Computed values

Compound	Functional	Remark	Static relative permittivity ε_r
melt-quenched amorphous In35.4Mg5.8O58.8	r²SCAN	a learned potential made the glass	17.1
amorphous In72Mg28 oxide	r²SCAN	a learned potential made the glass	14.7
melt-quenched amorphous Ba15.6Si15.2La9.2O59.9	r²SCAN	a learned potential made the glass	13.3
amorphous Ta55Ti32Sr13 oxide	r²SCAN	a learned potential made the glass	19.2
melt-quenched amorphous Al27.6Ge5.6Nb4.1O62.8	r²SCAN	a learned potential made the glass	9.36
melt-quenched amorphous Ti14.6Al14.3Hf6.8O64.3	r²SCAN	a learned potential made the glass	16.9
amorphous Si oxynitride with 81% N	r²SCAN	a learned potential made the glass	7.90
amorphous Ge12Te88 oxide	r²SCAN	a learned potential made the glass	21.2
amorphous Si71Mg24Y5 oxynitride with 53% N	r²SCAN	a learned potential made the glass	8.82
melt-quenched amorphous Sn15.1Zn13.9In10.7O60.2	r²SCAN	a learned potential made the glass	15.3
melt-quenched amorphous SiC:H (49 at.% Si, 37 at.% C and 14 at.% H, 2.248 g/cm3)	r²SCAN	a learned potential made the glass	11.1
melt-quenched amorphous Hf18.6Ta9.3Zr2.2Al1.9O67.9	r²SCAN	a learned potential made the glass	19.8
melt-quenched amorphous Hf–Al–La–Zr–O–N (18.2 at.% Hf, 10.3 at.% Al, 5.9 at.% La, 5.1 at.% Zr, 40 at.% O and 20.6 at.% N)	r²SCAN	a learned potential made the glass	19.6
melt-quenched amorphous Si27.6B6.9O65.5	r²SCAN	a learned potential made the glass	3.72
melt-quenched amorphous Hf19.9Ti11.6Sr2.7O65.8	r²SCAN	a learned potential made the glass	20.4
melt-quenched amorphous GeTeSe (atomic ratio Ge:Te:Se = 45:13:42)	r²SCAN	a learned potential made the glass	17.6
melt-quenched amorphous Sn18Ga11.3Ge6O64.8	r²SCAN	a learned potential made the glass	13.5
amorphous Zn56In28Si16 oxide	r²SCAN	a learned potential made the glass	13.0
melt-quenched amorphous Si23.9Li5.6P5.6O64.8	r²SCAN	a learned potential made the glass	4.15
amorphous Si41Ge17Te42	r²SCAN	a learned potential made the glass	14.9
melt-quenched amorphous Zn27.4Ga14.3Ge3.1O55.2	r²SCAN	a learned potential made the glass	11.1
melt-quenched amorphous La24.9Sr18.8O56.2	r²SCAN	a learned potential made the glass	19.8
amorphous HfO2–ZnO (60 mol% HfO2, 40 mol% ZnO)	r²SCAN	a learned potential made the glass	17.1
melt-quenched amorphous GeTeSeS (atomic ratio Ge:Te:Se:S = 33:37:20:10)	r²SCAN	a learned potential made the glass	16.2
amorphous Ge50Si13Te37	r²SCAN	a learned potential made the glass	21.4
melt-quenched amorphous Ta26.3Ba3.9O69.7	r²SCAN	a learned potential made the glass	18.9
melt-quenched amorphous Ga17.9Sn11.5Zn10.3O60.2	r²SCAN	a learned potential made the glass	13.4
melt-quenched amorphous Si–Ca–O–N (28.2 at.% Si, 15.8 at.% Ca, 23.5 at.% O and 32.5 at.% N)	r²SCAN	a learned potential made the glass	10.7
melt-quenched amorphous Al16.5Y8.6Hf7.1Si5.3O62.5	r²SCAN	a learned potential made the glass	11.0
melt-quenched amorphous Ta23.5La3.7Al3.4O69.4	r²SCAN	a learned potential made the glass	17.3
melt-quenched amorphous Sn22Si8.5In3.4O66.1	r²SCAN	a learned potential made the glass	11.5
melt-quenched amorphous Si18.9P9.9Ca4.3O66.9	r²SCAN	a learned potential made the glass	4.56